First-principles data

DFT-r2SCAN predicts that rhombohedral AuAgAl in R3m, No. 160 has a mass per unit volume of 10.95 g/cm3, a ⟨dNN⟩ of 2.673 Å, a cell length a of 2.987 Å, a unit-cell parameter c of 19.54 Å and an average nearest-neighbor distance at the 12-coordinate Al site of 2.837 Å. DFT-r2SCAN gives orthorhombic Cd₅SSe₂Te₂ in Imm2, No. 44 a cell length a of 4.439 Å, a cell parameter along the b axis of 4.440 Å, a unit-cell parameter c of 31.02 Å, a mass per unit volume of 5.471 g/cm3 and a ⟨dNN⟩ of 2.676 Å.